With DFT-HSE06, we obtain for a ruthenium dopant on a zirconium site (RuZr) in monoclinic zirconia (space group P21/c) (most stable configuration of each charge state) (remark: not checked against measurements) a ΔV_rel (q = -1, E_F = E_V) of -1.1 Å3 and a V_rel (q = -1, E_F = CBM) of -0.6 Å3.

Calculations on As on N's site next to F on N's site in wurtzite GaN (space group P63mc) (in its lowest form at each charge) with DD-r2SCAN (remark: not checked against measurements) yield a V_rel (q = 0) of 22.0 Å3, a dE_f/dε for biaxial strain in the (001) plane, tension positive, q = 0 of -356 meV/%, a rate of change of the formation energy with uniaxial-stress tensile strain along [100], q = 0, lowest value over orientations of -195 meV/% and a strain sensitivity of the defect formation energy under [100] uniaxial tensile stress, signed maximum over orientations (q = 0) of -9 meV/%.

With DD-r2SCAN, we obtain for a mercury dopant on a silicon site (HgSi) in zinc-blende SiGe (space group F-43m) (ordered alloy, ground-state structure in each charge state) (remark: not checked against measurements) a ΔV_rel (q = -2, E_F = E_V) of 11.3 Å3, a V_rel (q = -2, E_F = CBM) of 16.6 Å3, a strain derivative of the defect formation energy, dE_f/dε, for biaxial tension in the (001) plane, q = -2, E_F at the VBM of -79 meV/% and a formation energy change per unit tensile strain under [110] uniaxial stress, q = -2, E_F at the valence band maximum of -38 meV/%.

Calculations on a nitrogen dopant on an oxygen site (NO) in bixbyite indium oxide (space group Ia-3) (most stable configuration of each charge state) with DFT-HSE06 (remark: not checked against measurements) yield a V_rel (q = 0) of 2.5 Å3.

With DFT-r2SCAN, we obtain for migration of the hydrogen interstitial in zirconium diboride (space group P6/mmm) ((001) in-plane diffusion, highest-lying saddle configuration, hydrogen neighboured by 2 B) (remark: rough, from a coarse k-mesh) a defect relaxation volume of 2.7 Å3.

With DFT-r2SCAN, we obtain for nickel on the aluminum site (NiAl) in intermetallic Ni5Al3 (space group Cmmm) (4-fold m2m site, setting with a < b) a relaxation volume V_rel calculated with a supercell of 128 lattice sites of -2.9 Å3 and a Bader net charge of the nickel atom in the antisite defect of -0.22 e.

With DFT-HSE06, we obtain for the oxygen-zinc pair (ON–ZnAl) in aluminum nitride (most stable configuration of each charge state) (remark: not checked against measurements) a ΔV_rel (q = +1, E_F = E_V) of 2.9 Å3, a V_rel (q = +1, E_F = CBM) of 9.9 Å3, a strain derivative of the defect formation energy, dE_f/dε, for biaxial tension in the (001) plane, q = +1, E_F at the VBM of -15 meV/%, a strain sensitivity of the defect formation energy under [100] uniaxial tensile stress, signed minimum over orientations (q = +1, Fermi level at VBM) of -9 meV/% and a max. dE_f/dε over orientations (uniaxial stress ∥ [100], tensile ε > 0, q = +1, E_F = E_VBM) of -4 meV/%.

Calculations on a tin dopant on a hafnium site (SnHf) in baddeleyite-type hafnium oxide (most stable configuration of each charge state) with DFT-r2SCAN (remark: not checked against measurements) yield a ΔV_rel (q = -2, E_F = E_V) of 16.2 Å3, a V_rel (q = -2, E_F = CBM) of 14.5 Å3, a strain derivative of the defect formation energy, dE_f/dε, for biaxial tension in the (001) plane, q = -2, E_F at the VBM of -273 meV/% and a formation energy change per unit tensile strain under [100] uniaxial stress, q = -2, E_F at the valence band maximum of -169 meV/%.